Calculated properties

According to r2SCAN+rVV10, Mo(CO)6 adsorbed on wurtzite CoO(0001) with 5.7 bridging OH per nm² (a model of cobalt's native oxide) (1.40 nm² cell) has a shortest distance from the molecule's O to the surface's Co of 2.94 Å and a net Bader charge of the adsorbed molecule of -0.06 e.